r2SCAN predicts that Y5Co5Ga (Cmcm) has an E_form of -0.20 eV atom⁻¹.